DFT results

formula  space group  theory  formation energy per atom [eV/atom]
Ni7SnO16  P-3m1  r2SCAN+U+rVV10  -0.75
TiV$_{2}$WSb$_{4}$O$_{20}$  P2  r2SCAN+rVV10  -1.88
HfPd$_{5}$  Cmmm  r2SCAN+rVV10  -0.65
TlBi$_{11}$In$_{20}$Se$_{48}$  F222  HSEsol  -0.45
VFe$_{4}$Co  P4/mmm  DFT-r2SCAN  -0.13
KNaS2O7  P-1  DFT-r2SCAN  -1.78
CsNiAs  P4/nmm  r2SCAN+rVV10  -0.42
langasite-type Ba$_{3}$Zn$_{3}$(TeO$_{6}$)(PO$_{4}$)$_{2}$  -  r2SCAN+rVV10  -2.48
Ba$_{3}$OTe$_{2}$  Pnma  r2SCAN+rVV10  -2.34
Fe5Al8  I-43m  DFT-r2SCAN  -0.21
RaSr$_{3}$Ca$_{4}$Co$_{4}$(PO$_{4}$)$_{8}$  P1  r2SCAN+U  -2.82
Cu$_{2}$CdSiSeS$_{3}$  Cm  DFT-r2SCAN  -0.60
sodium triniobate  Ibam  DFT-r2SCAN  -2.83
AgHg3Cd8Se12  P1  r2SCAN+rVV10  -0.52
AgAlSnSe$_{4}$  I-4  DFT-r2SCAN  -0.60
Tm5Ir4Si10  P4/mbm  DFT-r2SCAN  -0.96